| formula | case | method | remark | nuclear quadrupole coupling constant C_Q of ⁷¹Ga [MHz] |
|---|---|---|---|---|
| amorphous InGaZnO4 of low density (4.75 g/cm³) | Ga atom (bonded to 4 O; 3.33 Å from the defect) at an O vacancy (charge +2; the missing O was bonded to 1 In, 1 Ga and 1 Zn; nearest metals Zn at 1.9 Å, In at 2.2 Å, Ga at 2.5 Å, Ga at 3.2 Å and Ga at 3.3 Å) | HSE06 on r2SCAN geometries | such values missed their lab check; a learned potential made the glass | 30.2 |